First-principles data

Formula & Symmetry & Functional & Atomic volume [A^3/atom] \\
\hline
ScMg2 & P-3m1 & r²SCAN & 23.7 \\